Simulation summary

We ran r2SCAN on the 119Sn Mössbauer spectrum of Mg$_{2}$Ir$_{3}$PtSn$_{4}$ [P-4m2] and found that its mean IS (vs. CaSnO$_{3}$ or SnO$_{2}$) is 1.50 mm/s.